Calculated properties

- PtHgIn (R3m): LAK (remark: doubtful: it includes the strain energy of another functional's geometry) energy measured from that of the P3m1 ordering with an unlike-pair fraction of 67% -2.429 meV per atom
- As2Pb2O7 (Fd-3m): SCAN (remark: doubtful: the average over energy may be far from the value at the Fermi level itself, and can even change the other way) mean density of states in a window of roughly ±0.4 eV centred on EF 0.302 states/eV per atom